First-principles data

At the HSE06 level, LiZrAsS (space group P3m1) shows a formation energy of -1.31 eV per atom.
According to r2SCAN, Na2RuNbO6 (space group Fm-3m) has a formation energy of -2.04 eV per atom.
According to r²SCAN+U, Rb3Co2O5 (space group Ama2) has a formation energy of -1.36 eV per atom.
At the r2SCAN level, Cs5Cu4O9 (space group Imm2) shows a formation energy of -1.07 eV per atom.